1. B substituting for Si at the coincidence interface of tetragonal MoSi2(110) with TiN(001), one solute atom per 1.06 nm², matched at 6:12 surface cells, rotated by 1.7°, TiN strained by 2.7% and -3.8%: PBEsol (remark: not checked against measurements; an idealized interface, with no sites tried inside the TiN) lowest segregation energy, referenced to a substitutional site in bulk MoSi2 (negative values favour segregation) -0.82 eV